Computed values

1. Hf$_2$Ti$_2$Se$_5$Te$_3$ (space group Pm), two-dimensional structure, 3-layer-thick film: rVV10 cleavage energy 0.4 J/m^2
2. InGa5Te4S2 (space group Cm), sheet, 3 layers: MACE-MPA-0+D3(BJ) (machine-learned potential) cleavage energy 0.3 J/m^2
3. MgZnBi (space group C2/m), two-dimensional structure, 3-layer-thick film: rVV10 cleavage energy 0.5 J/m^2
4. NbSn2S6 (space group P-31m), sheet, 3 layers: rVV10 cleavage energy 0.3 J/m^2
5. TeAsCl (space group P6$_3$mc), two-dimensional structure, 1 ML: r²SCAN+D3(BJ) cleavage energy 0.4 J/m^2
6. ZrPtSSe$_3$ (space group Cm), two-dimensional structure, 2-layer-thick film: rVV10 cleavage energy 0.4 J/m^2
7. HgGaTeI (space group P3m1), two-dimensional structure, 2-layer-thick film: r²SCAN+D3(BJ) cleavage energy 0.3 J/m^2
8. TlCl2Br (space group Cm), sheet, 1 layer: r²SCAN+D3(BJ) cleavage energy 0.2 J/m^2
9. CdBr$_2$ (cadmium(II) bromide) (space group P6$_3$mc), two-dimensional structure, 2-layer-thick film: HSE06+D3 cleavage energy 0.1 J/m^2
10. Ga6Se5S (space group Cm), sheet, 2 layers: r²SCAN+D3(BJ) cleavage energy 0.3 J/m^2
11. CdSn$_7$O$_8$ (space group Pmm2), two-dimensional structure, 2-layer-thick film: rVV10 cleavage energy 0.6 J/m^2
12. NiO$_2$ (nickel dioxide) (space group P6$_3$mc), two-dimensional structure, 1 ML: rVV10 cleavage energy 0.4 J/m^2
13. CdI$_2$ (cadmium(II) iodide) (space group P$\bar{3}$m1), two-dimensional structure, 2-layer-thick film: rVV10 cleavage energy 0.3 J/m^2
14. PdSnSe4 (space group P2/m), sheet, 2 layers: rVV10 cleavage energy 0.5 J/m^2
15. Ta$_2$W$_2$S$_7$Se (space group Cm), two-dimensional structure, 1 ML: rVV10 cleavage energy 0.5 J/m^2
16. Hf$_4$ZrSe$_{10}$ (space group C2/m), two-dimensional structure, 2-layer-thick film: rVV10 cleavage energy 0.4 J/m^2
17. Mg2SeI2 (space group P-3m1), sheet, 1 layer: r²SCAN+D3(BJ) cleavage energy 0.2 J/m^2
18. InGeS$_3$ (space group P$\bar{3}$1m), two-dimensional structure, 2-layer-thick film: HSE06+D3 cleavage energy 0.2 J/m^2
19. PtPdTe$_3$S (space group P3m1), two-dimensional structure, 2-layer-thick film: r²SCAN+D3(BJ) cleavage energy 0.9 J/m^2
20. Zr$_3$S$_5$Te (space group P31m), two-dimensional structure, 1 ML: PET-MAD-S 1.6+D3(BJ) (machine-learned potential) cleavage energy 0.3 J/m^2
21. VPt2S3Se3 (space group Cm), sheet, 1 layer: r²SCAN+D3(BJ) cleavage energy 0.4 J/m^2
22. HfVS$_2$Se$_2$ (space group Pm), two-dimensional structure, 1 ML: rVV10 cleavage energy 0.4 J/m^2
23. Al$_2$S$_2$Se (space group C2/m), two-dimensional structure, 4-layer-thick film: PET-MAD-S 1.6+D3(BJ) (machine-learned potential) cleavage energy 0.3 J/m^2
24. Al3B5N5P3 (space group Cm), sheet, 2 layers: r²SCAN+D3(BJ)-ATM cleavage energy 0.3 J/m^2